rVV10 run on trigonal AsP (P3m1), isolated sheet, 2 layers (remark: doubtful) finished: valence band maximum below the vacuum level = 5.80 eV
DFT-PBEsol run on CaMnP2O7 (P-1), F substituting for O (site 7 of 7), 1 in 28 finished: unit cell dimension a = 6.508 Å, unit-cell edge length b = 6.575 Å, c = 6.597 Å, average distance from the dopant site to its nearest neighbor = 1.608 Å, atomic volume change ΔΩ/Ω0 = -0.494 %
DFT-r2SCAN run on trigonal Ni2P2Sc (P-3m1), Nb incorporated on the Sc sublattice, 1 in 6 finished: electronic DOS in a window of about ±0.4 eV centered on the Fermi energy = 0.664 states/eV per atom
DFT-HSE06 run on SrScPt2Zn (I-4m2) finished: computed energy band gap = 0.00 eV
optB86b-vdW run on monoclinic Nb2Te6Zr (C2/m) (remark: doubtful: it includes the strain energy of another functional's geometry) finished: ΔEf = -0.56 eV per atom
r²SCAN+rVV10 run on monoclinic Au2CoCuSn4 (P2/m), Pt incorporated on the Cu sublattice, 1 in 4 finished: electronic DOS in a window of about ±0.4 eV centered on the Fermi energy = 0.443 states/eV per atom
PET-OMat-S (machine-learned potential) run on monoclinic CrPdPt3 (Cm) finished: polycrystalline shear modulus in the Voigt-Reuss-Hill approximation = 79.38 GPa, aggregate Young's modulus Y (VRH) = 203.1 GPa, mixing energy relative to CrPd4 and CrPt4 in the I4/m structure = -13.17 meV atom⁻¹, Poisson's ratio from the Hill-averaged bulk and shear moduli = 0.279, polycrystalline longitudinal sound velocity = 3.964 km s⁻¹, polycrystalline shear wave velocity = 2.195 km s⁻¹
PET-OMat-S (machine-learned potential) run on trigonal Ga2Mg3PtY3 (P31m), neutral Y-on-Mg antisite, 27-atom cell, from the pure elements finished: formation energy E_f = 0.19 eV
DFT-r2SCAN run on rhombohedral Lu6O12Ru (R-3), neutral F in an interstitial position, 38-atom cell finished: electronic DOS in a window of about ±0.4 eV centered on the Fermi energy = 0.280 states/eV per atom, spin polarization around the Fermi energy = 51.10 %, total spin moment per cell = 5 μ_B, maximum local spin moment = 1.790 μ_B
DFT-r2SCAN run on (110)-oriented tetragonal SSb4Sc5 surface (I4/mmm), 8.6 Å film finished: work function = 3.93 eV
MACE-MPA-0 (machine-learned potential) run on cubic Al8NiRh3 (Pm-3m) finished: polycrystalline shear wave velocity = 2.893 km s⁻¹, Debye temperature from elastic constants = 379.7 K
r²SCAN+D3(BJ)-ATM+SOC run on monoclinic Hg2MgSTe2 (Cm), neutral Hg monovacancy (next to 2 S and 2 Te), 36-atom cell, from the pure elements (remark: doubtful: it includes the strain energy of another functional's geometry) finished: formation energy E_f = 1.67 eV
DFT-HSE06 run on Sr3Al2Si2 (Immm) (remark: doubtful: it includes the strain energy of another functional's geometry) finished: ΔEf = -0.44 eV per atom
DFT (LDA) run on (110)-oriented tetragonal AgCa3Mg2 surface (P4/mmm), 5.2 Å film finished: electronic DOS in a window of about ±0.2 eV centered on the Fermi energy = 0.690 states/eV per atom
HSE12s run on Tl2PtCl6 (Fm-3m), (111) surface, 5.6 Å film finished: computed energy band gap = 3.35 eV
DFT-r2SCAN run on Ag5ZnIn (P4/mmm), neutral Ag vacancy (11-fold site), 28-atom cell, from the pure elements finished: formation energy E_f = 0.58 eV
DFT-PBEsol run on (11-20)-oriented rhombohedral Ge3S2Se2Sn surface (R3m), 7.8 Å film finished: computed energy band gap = 0.77 eV
optPBE-vdW run on (100)-oriented tetragonal Pt2RhZn surface (I4/mmm), 3.8 Å film finished: magnetization M = 0.00 μ_B/atom
BEEF-vdW run on (100)-oriented tetragonal Al2LaNiRh surface (P4/nmm), 8.5 Å film (remark: doubtful: it includes the strain energy of another functional's geometry) finished: surface energy σ = 1.44 J/m²
DFT-PBEsol run on monoclinic Al4GaP4Sb (Cm) finished: electronic DOS in a window of about ±0.4 eV centered on the Fermi energy = 0.066 states/eV per atom
vdW-DF2 run on Nb2WMo2S10 (Cm) finished: electronic DOS in a window of about ±0.4 eV centered on the Fermi energy = 0.408 states/eV per atom
evGW@r²SCAN run on chalcopyrite magnesium germanium phosphide finished: computed largest energy gap near the Fermi level = 2.070 eV, computed energy separation between the highest filled and lowest empty states = 2.070 eV; vs experiment: MgGeP2 (sphalerite, F-43m): band gap = 2.0 eV
DFT-r2SCAN run on tetragonal AlPt5Sn (P4/mmm), neutral Pt monovacancy (11-fold site), 28-atom cell, from the pure elements finished: formation energy E_f = 1.34 eV
MACE-MPA-0 (machine-learned potential) run on YTi2Ru3 (P4/mmm) finished: ΔEf = -0.56 eV per atom